{"formula": "amorphous GeS2", "xc": "r2SCAN on r2SCAN+rVV10 cells", "remark": "a learned potential made the glass", "static dielectric constant": 6.29, "electronic dielectric constant": 4.33}
{"formula": "Nb2O5 (amorphous)", "xc": "r2SCAN on r2SCAN+rVV10 cells", "remark": "a learned potential made the glass", "static dielectric constant": 28.26, "electronic dielectric constant": 4.80}
{"formula": "ZnSnO3 (amorphous)", "xc": "r2SCAN on r2SCAN+rVV10 cells", "remark": "a learned potential made the glass", "static dielectric constant": 15.03, "electronic dielectric constant": 4.12}